NbMoS3Se [P3m1]
functional: DFT-LDA
density of states within about 0.2 eV of the Fermi level: 0.452 states/eV per atom

CsCl-type rhodium aluminide
functional: RPBE
density of states within about 0.2 eV of the Fermi level: 0.294 states/eV per atom
mean Fermi velocity: 5.410 10⁵ m/s

TiNb2CN2 [P-3m1, trigonal]
functional: WC
density of states within about 0.2 eV of the Fermi level: 0.419 states/eV per atom

B5N4P [R3m, rhombohedral], -3% biaxial strain in the (0001) plane
functional: GFN1-xTB (tight binding)
density of states within about 0.2 eV of the Fermi level: 0.068 states/eV per atom
energy relative to the unstrained cell: 31.39 meV/atom
mean in-plane stress, positive in tension: -23.91 GPa

Ba2TiMnO6 [P4/mmm, tetragonal], on the lattice of Sr2TiMnO6
functional: RPBE
remark: doubtful
density of states within about 0.2 eV of the Fermi level: 0.157 states/eV per atom
spin polarisation near the Fermi level: 94.32 %

HfZrN2 [P-6m2]
functional: r²SCAN
density of states within about 0.2 eV of the Fermi level: 0.247 states/eV per atom

ordered AgGa0.5Al1.5 [Pmmm, orthorhombic], at 3 GPa
functional: WC
density of states within about 0.2 eV of the Fermi level: 0.385 states/eV per atom

In2NP [P-3m1, trigonal]
functional: DFT-LDA
density of states within about 0.2 eV of the Fermi level: 0.384 states/eV per atom
mean Fermi velocity: 7.186 10⁵ m/s

Ag3Ga3Sn2 [Pmm2, orthorhombic], at 2 GPa
functional: PBEsol+D3(BJ)
density of states within about 0.2 eV of the Fermi level: 0.390 states/eV per atom

PtMg2 [Fm-3m, cubic]
functional: SCAN
density of states within about 0.2 eV of the Fermi level: 0.278 states/eV per atom
mean Fermi velocity: 9.911 10⁵ m/s

barium bismuthate (BaBiO3) [Pm-3m, cubic], started as R32
functional: GGA-PBE
density of states within about 0.2 eV of the Fermi level: 0.172 states/eV per atom
energy relative to the Fm-3m structure: 0.89 meV/atom

PdNi3Si4 [Pm], +2.25% biaxial strain in the (100) plane
functional: DFT-LDA
density of states within about 0.2 eV of the Fermi level: 0.324 states/eV per atom